Formula & Case & Theory & Remark & Result \\
\hline
InGaZnO₄ in the amorphous phase & O atom (bonded to 1 In, 1 Ga and 1 Zn; 3.01 Å from the defect) at an O vacancy (charge 0; the missing O was bonded to 3 In and 1 Ga; nearest metals Ga at 1.4 Å, In at 1.9 Å, In at 2.2 Å, In at 2.6 Å and Ga at 3.4 Å) & HSE06 on r2SCAN geometries & such values missed their lab check; a learned potential made the glass & C_Q(¹⁷O) 6.09 MHz \\
amorphous 2:1:3 indium-gallium-zinc oxide & O atom (bonded to 2 In and 2 Zn; to 3 In and 1 Zn without the defect; 3.75 Å from the defect) at interstitial H (charge +1; as a hydroxyl; nearest metals In at 2.3 Å, Zn at 2.5 Å, In at 2.6 Å, Zn at 3.0 Å and In at 3.1 Å) & HSE06 on r2SCAN geometries & such values missed their lab check; a learned potential made the glass & C_Q(¹⁷O) 2.99 MHz \\
amorphous 5:1:6 indium-gallium-zinc oxide & O atom (bonded to 1 In, 1 Ga and 2 Zn; 2.72 Å from the defect) at an O vacancy holding one H (charge -1; as H on metal; the missing O was bonded to 2 In and 2 Zn; nearest metals Zn at 2.0 Å, Zn at 2.1 Å, In at 2.1 Å, In at 2.3 Å and In at 3.7 Å) & HSE06 on r2SCAN geometries & such values missed their lab check; a learned potential made the glass; metals trap two of the electrons, and in HSE06 such forms are almost never as stable as charge +1; includes a lasting rearrangement of the glass & C_Q(¹⁷O) 1.40 MHz \\
amorphous In-Zn oxide (In:Zn = 1:2) & O atom (bonded to 1 In and 2 Zn; 2.89 Å from the defect) at interstitial H (charge -1; as H on metal; nearest metals Zn at 1.7 Å, Zn at 1.8 Å, In at 2.1 Å, Zn at 3.1 Å and Zn at 3.7 Å) & HSE06 on r2SCAN geometries & such values missed their lab check; a learned potential made the glass; usually not the lowest form at this charge & C_Q(¹⁷O) 2.68 MHz \\
amorphous 1:1:4 indium-gallium-zinc oxide & O atom (bonded to 3 In and 1 Zn; 3.79 Å from the defect) at interstitial H (charge +1; as a hydroxyl; nearest metals Zn at 2.3 Å, Zn at 2.5 Å, Zn at 2.5 Å, In at 2.6 Å and Ga at 2.7 Å) & DFT (r2SCAN) & such values missed their lab check; a learned potential made the glass & C_Q(¹⁷O) -2.45 MHz; electric field gradient asymmetry parameter 0.60 \\
amorphous In-Ga-Zn oxide (In:Ga:Zn = 1:1:2) & O atom (bonded to 2 In and 2 Zn at 2.03 to 2.21 Å), defect-free, quenched sample 1 & HSE06 on r2SCAN geometries & such values missed their lab check; a learned potential made the glass & C_Q(¹⁷O) 4.73 MHz \\
amorphous 1:3:6 indium-gallium-zinc oxide & O atom (bonded to 2 Ga and 1 Zn; 3.93 Å from the defect) at an O vacancy holding one H (charge +1; as H on metal; the missing O was bonded to 1 Ga and 3 Zn; nearest metals Ga at 1.7 Å, Zn at 2.1 Å, Zn at 2.4 Å, Zn at 2.8 Å and Zn at 3.3 Å) & DFT (r2SCAN) & such values missed their lab check; a learned potential made the glass & C_Q(¹⁷O) 5.00 MHz; electric field gradient asymmetry parameter 0.43 \\
amorphous In-Ga oxide (In:Ga = 3:1) & O atom (bonded to 4 In; 3.27 Å from the defect) at an O vacancy holding two H (charge 0; as two H on metals; the missing O was bonded to 3 In; nearest metals In at 1.9 Å, In at 2.1 Å, In at 2.1 Å, In at 3.7 Å and In at 3.7 Å) & LAK on r2SCAN geometries & such values missed their lab check; a learned potential made the glass & C_Q(¹⁷O) -0.84 MHz \\
amorphous 4:1:1 indium-gallium-zinc oxide & O atom (bonded to 2 In and 1 Ga; 1.66 Å from the defect) at interstitial H (charge +1; as a hydroxyl; nearest metals In at 2.7 Å, In at 2.8 Å, In at 2.9 Å, In at 3.0 Å and In at 3.1 Å) & DFT (r2SCAN) & such values missed their lab check; a learned potential made the glass; includes a lasting rearrangement of the glass & C_Q(¹⁷O) 2.88 MHz; electric field gradient asymmetry parameter 0.44 \\
amorphous 3:1:2 indium-gallium-zinc oxide & O atom (bonded to 3 In and 1 Zn; 3.06 Å from the defect) at an O vacancy (charge +2; the missing O was bonded to 3 In and 1 Ga; nearest metals Ga at 2.2 Å, In at 2.3 Å, In at 2.4 Å, In at 2.5 Å and Zn at 3.2 Å) & DFT (r2SCAN) & such values missed their lab check; a learned potential made the glass & C_Q(¹⁷O) 3.49 MHz; electric field gradient asymmetry parameter 0.16 \\
a-InGaO (In:Ga = 1:2) & O atom (bonded to 2 In and 1 Ga; 2.79 Å from the defect) at an O vacancy holding one H (charge -1; as H on metal; the missing O was bonded to 4 In; nearest metals In at 2.0 Å, In at 2.1 Å, In at 2.2 Å, In at 2.8 Å and Ga at 3.3 Å) & HSE06 on r2SCAN geometries & such values missed their lab check; a learned potential made the glass; metals trap two of the electrons, and in HSE06 such forms are almost never as stable as charge +1 & C_Q(¹⁷O) 4.95 MHz \\
amorphous 4:2:3 indium-gallium-zinc oxide & O atom (bonded to 3 In and 1 Ga; 3.05 Å from the defect) at an O vacancy holding one H (charge +1; as H on metal; the missing O was bonded to 3 In; nearest metals In at 2.0 Å, In at 2.2 Å, In at 2.2 Å, Ga at 3.0 Å and Zn at 3.1 Å) & HSE06 on r2SCAN geometries & such values missed their lab check; a learned potential made the glass & C_Q(¹⁷O) 2.84 MHz \\
amorphous 1:4:1 indium-gallium-zinc oxide & O atom (bonded to 1 In and 3 Ga; to 1 In and 2 Ga without the defect; 3.47 Å from the defect) at an O vacancy (charge +2; the missing O was bonded to 1 In and 2 Ga; nearest metals Ga at 2.4 Å, In at 2.5 Å, Ga at 2.9 Å, Ga at 2.9 Å and Ga at 3.3 Å) & LAK on r2SCAN geometries & such values missed their lab check; a learned potential made the glass & C_Q(¹⁷O) 3.02 MHz \\
Ga₂O₃ in the amorphous phase & O atom (bonded to 3 Ga; 3.27 Å from the defect) at interstitial H (charge -1; as a hydroxyl; nearest metals Ga at 2.3 Å, Ga at 2.5 Å, Ga at 2.6 Å, Ga at 2.9 Å and Ga at 3.2 Å) & DFT (r2SCAN) & such values missed their lab check; a learned potential made the glass; metals trap two of the electrons, and in HSE06 such forms are almost never as stable as charge +1; includes a lasting rearrangement of the glass & C_Q(¹⁷O) 5.82 MHz; electric field gradient asymmetry parameter 0.28 \\
amorphous 10:1:1 indium-gallium-zinc oxide & O atom (bonded to 3 In; 3.48 Å from the defect) at an O vacancy holding one H (charge -1; as H on metal; the missing O was bonded to 4 In; nearest metals In at 2.2 Å, In at 2.2 Å, In at 2.2 Å, In at 2.3 Å and In at 3.6 Å) & LAK on r2SCAN geometries & such values missed their lab check; a learned potential made the glass; it may ionize in a larger cell; metals trap two of the electrons, and in HSE06 such forms are almost never as stable as charge +1 & C_Q(¹⁷O) 5.20 MHz \\
amorphous 3:1:1 indium-gallium-zinc oxide & O atom (bonded to 4 In at 2.18 to 2.32 Å), defect-free quenched configuration #2 & r2SCAN with semicore states & such values missed their lab check; a learned potential made the glass & C_Q(¹⁷O) -1.81 MHz \\
amorphous 1:3:2 indium-gallium-zinc oxide & O atom (bonded to 2 In and 1 Ga; 3.38 Å from the defect) at interstitial H (charge -1; as a hydroxyl; nearest metals Ga at 2.4 Å, In at 2.7 Å, In at 2.8 Å, Ga at 3.1 Å and Zn at 3.4 Å) & HSE06 on r2SCAN geometries & such values missed their lab check; a learned potential made the glass; metals trap two of the electrons, and in HSE06 such forms are almost never as stable as charge +1 & C_Q(¹⁷O) 4.60 MHz \\
a-GaZnO (Ga:Zn = 5:1) & O atom (bonded to 3 Ga and 1 Zn; 3.56 Å from the defect) at interstitial H (charge +1; as a hydroxyl; nearest metals Ga at 2.4 Å, Zn at 2.4 Å, Ga at 2.6 Å, Ga at 3.1 Å and Ga at 3.2 Å) & LAK on r2SCAN geometries & such values missed their lab check; a learned potential made the glass & C_Q(¹⁷O) 3.68 MHz \\
amorphous 5:1:3 indium-gallium-zinc oxide & O atom (bonded to 2 In and 2 Zn; 2.79 Å from the defect) at an O vacancy holding one H (charge +1; as H on metal; the missing O was bonded to 3 In and 1 Zn; nearest metals In at 1.9 Å, In at 2.5 Å, In at 2.5 Å, Zn at 2.6 Å and In at 3.3 Å) & HSE06 on r2SCAN geometries & such values missed their lab check; a learned potential made the glass; includes a lasting rearrangement of the glass; the sign means little, as η is near 1 & C_Q(¹⁷O) 1.85 MHz \\
a-InZnO (In:Zn = 1:3) & O atom (bonded to 3 In and 1 Zn; to 2 In and 1 Zn without the defect; 3.57 Å from the defect) at an O vacancy (charge +2; the missing O was bonded to 4 In; nearest metals In at 2.2 Å, In at 2.5 Å, In at 2.6 Å, In at 2.6 Å and Zn at 2.9 Å) & DFT (r2SCAN) & such values missed their lab check; a learned potential made the glass & C_Q(¹⁷O) -2.36 MHz; electric field gradient asymmetry parameter 0.25 \\
amorphous Ga-Zn oxide (Ga:Zn = 1:1) & O atom (bonded to 1 Ga and 2 Zn; 2.99 Å from the defect) (the higher in coupling of 2 such) at an O vacancy holding one H (charge -1; as H on metal; the missing O was bonded to 2 Ga and 2 Zn; nearest metals Zn at 1.9 Å, Ga at 2.1 Å, Ga at 2.1 Å, Zn at 2.2 Å and Zn at 3.2 Å) & DFT (r2SCAN) & such values missed their lab check; a learned potential made the glass; metals trap two of the electrons, and in HSE06 such forms are almost never as stable as charge +1 & C_Q(¹⁷O) 6.23 MHz; electric field gradient asymmetry parameter 0.15 \\
amorphous 2:1:2 indium-gallium-zinc oxide & O atom (bonded to 2 In, 1 Ga and 1 Zn; 3.53 Å from the defect) at interstitial H (charge +1; as a hydroxyl; nearest metals Ga at 2.3 Å, Ga at 2.3 Å, Zn at 2.7 Å, In at 2.8 Å and Zn at 3.0 Å) & LAK on r2SCAN geometries & such values missed their lab check; a learned potential made the glass & C_Q(¹⁷O) -3.33 MHz \\
a-InGaO (In:Ga = 1:1) & O atom (bonded to 2 In and 1 Ga at 1.85 to 2.22 Å), defect-free quenched configuration #2 & LAK on r2SCAN geometries & such values missed their lab check; a learned potential made the glass; the sign means little, as η is near 1 & C_Q(¹⁷O) 2.65 MHz \\
amorphous 1:2:1 indium-gallium-zinc oxide & O atom (bonded to 1 In, 1 Ga and 2 Zn; 2.77 Å from the defect) at interstitial H (charge -1; as H on metal; nearest metals Ga at 1.7 Å, Zn at 1.7 Å, Ga at 2.5 Å, Zn at 2.7 Å and Ga at 3.0 Å) & HSE06 on r2SCAN geometries & such values missed their lab check; a learned potential made the glass; usually not the lowest form at this charge; includes a lasting rearrangement of the glass & C_Q(¹⁷O) -2.60 MHz \\
a-InGaO (In:Ga = 2:1) & O atom (bonded to 2 In and 1 Ga; 3.19 Å from the defect) at an O vacancy (charge +2; the missing O was bonded to 2 In and 2 Ga; nearest metals Ga at 2.2 Å, In at 2.6 Å, In at 2.7 Å, Ga at 2.7 Å and Ga at 3.4 Å) & HSE06 on r2SCAN geometries & such values missed their lab check; a learned potential made the glass & C_Q(¹⁷O) 4.00 MHz \\
amorphous 2:1:1 indium-gallium-zinc oxide & O atom (bonded to 1 In, 1 Ga and 2 Zn; to 1 In and 2 Zn without the defect; 3.73 Å from the defect) at interstitial H (charge -1; as H on metal; nearest metals In at 1.8 Å, Zn at 1.9 Å, Zn at 1.9 Å, Zn at 2.3 Å and Ga at 3.2 Å) & HSE06 on r2SCAN geometries & such values missed their lab check; a learned potential made the glass; usually not the lowest form at this charge & C_Q(¹⁷O) 3.16 MHz \\
a-GaZnO (Ga:Zn = 1:2) & O atom (bonded to 4 Zn at 1.94 to 2.00 Å) (the higher in coupling of 2 such), defect-free quenched configuration #2 & r2SCAN with semicore states & such values missed their lab check; a learned potential made the glass & C_Q(¹⁷O) 1.88 MHz \\